Formula, Symmetry, System, Theory, Remark, Specific surface energy [J/m^2]
CoPt, R-3m, "(11-20) surface, 5.3 Å film", DFT (PBEsol), doubtful: it includes the strain energy of another functional's geometry, 2.61
rocksalt ScN(001) slab, "Fm-3m, No. 225", 13.5 Å thick layer, LAK, doubtful: it includes the strain energy of another functional's geometry, 1.29
PdPtSi2(100) slab, "Pmn21, No. 31", 3.6 Å thick layer, DFT (PBEsol), doubtful: it includes the strain energy of another functional's geometry, 1.42
ZrFe2Si2(100) slab, "I4/mmm, No. 139", 3.8 Å thick layer, DFT (PBEsol), doubtful, 2.66